Computed values

With r2SCAN+U, we obtain for the (10-1) surface of CaNiH3BP2O10 (C2/c) (ending in O (out of 3 O) over PO, H, 2 O (out of 3 O) and O) a surface energy per unit area of 0.83 J/m2.
Calculations on the (101̄0) surface of hexagonal intermetallic LaAuSn (P6₃mc) (top layer AuSn, then 2 La) with r2SCAN yield a surface energy per unit area of 1.18 J/m2.
With r2SCAN, we obtain for the (010) surface of orthorhombic lanthanum rhodium copper germanide La₂Rh₂CuGe₃ (Amm2) (top layer La₂Rh₂CuGe₃, then La₂Rh₂CuGe₃) a surface energy per unit area of 1.34 J/m2.
Calculations on the (101̄10) surface of rhombohedral thallium praseodymium telluride TlPrTe₂ (R3̄m) (top layer Te, then TlPr) with r2SCAN+rVV10 yield a surface energy per unit area of 0.43 J/m2.
With r2SCAN, we obtain for the (111) surface of Ba2Mn2As2O (C2/m) (ending in Mn over Ba) a surface energy per unit area of 0.61 J/m2.
With r2SCAN, we obtain for the (210) surface of FeB-type ZrGe (top layer Ge, then Zr) a surface energy per unit area of 1.21 J/m2.
With r2SCAN, we obtain for the (001) surface of SrCo2Ge2 (I4/mmm) (ending in half a plane of Sr over Ge) a surface energy per unit area of 1.05 J/m2.
With r2SCAN, we obtain for the (211) surface of Sc4Ir7Si6 (Im-3m) (ending in half a plane of Sc over Si) a surface energy per unit area of 2.14 J/m2.
Calculations on the (011) surface of orthorhombic C₇H₆NNaO₃S₂ (P2₁2₁2₁) (top layer H, then O (out of NaCHO₂N), CH, O, S (out of CS), a half layer of C₂H₄, C (out of CS), C₂HO, NaCHON (out of NaCHO₂N), C and C₂H₂S) with r2SCAN+rVV10 yield a surface energy per unit area of 0.22 J/m2.
With r2SCAN, we obtain for the (10-10) surface of NiRh3Ga2 (P-3m1) (ending in RhGa over NiRh) a surface energy per unit area of 2.13 J/m2.
With r2SCAN, we obtain for the (010) surface of monoclinic strontium palladium iridium oxide Sr₃PdIrO₆ (C2/c) (top layer Sr₂O₂, then Sr) a surface energy per unit area of 1.05 J/m2.
Calculations on the (100) surface of monoclinic MnOF (C2/m) (top layer F, then Mn₂O₂) with r2SCAN+U yield a surface energy per unit area of 0.30 J/m2.